First-principles data

a-SiO2 terminated by OH at an areal density of 4.1 nm⁻², band of the antisymmetric Hf-O stretch of O bonded to C and Hf (mixed with the O-C stretch of CH3 bonded to O; one mode per cell) at the reacting site before the step O-H* + O-Hf(OMe)3* → (O)2Hf(OMe)2* + MeOH (earlier: Hf(OMe)4 monomer binds at O-H and loses OMe as MeOH), A_cell = 1.5 nm²; rev-vdW-DF2 (remark: such values missed their lab check in r2SCAN+rVV10; one small patch, and a learned potential made the glass; less sure, as it couples to atoms that were held); harmonic frequency: 488 cm-1